Computed values

When trigonal Ge$_5$SnS$_4$Se$_2$ (P$\bar{3}$m1) is calculated with PET-OMAD-S (machine-learned potential), the formation energy per atom is -0.29 eV/atom.

We ran HSE06 on MgSc2Pd3 (P4/mmm) and found that its volume is 17.3 Å³/atom.

We ran SOGGA on tetragonal RbAgPo (P4/nmm) and found that its formation energy per atom is -0.41 eV/atom.

When BiSc3In2N6 (P3m1) is calculated with HSE06, the electron effective mass is 0.51 m₀.

We ran r²SCAN on hexagonal Sc$_2$SbBi (P6$_3$/mmc) (pressurized to 1 GPa) (remark: without LO-TO splitting) and found that its ω$_{max}$(Γ) is 257 cm^-1.

When Ca2ScRuO6 (Fm-3m) is calculated with rMS-RPBEl (remark: not the ground state), the largest single-site spin moment (m$_{max}$) is 2.006 μ_B.

We ran PBEsol on ScIn2N3 (P-3m1) (-2.25% biaxial strain in the (0001) plane) (remark: doubtful) and found that its static dielectric constant ε$_0$ is 34.6.

We ran PBEsol on trigonal ordered Mg$_{0.5}$Hg$_{0.25}$Zn$_{0.25}$Se (P3m1) and found that its bulk modulus is 51 GPa.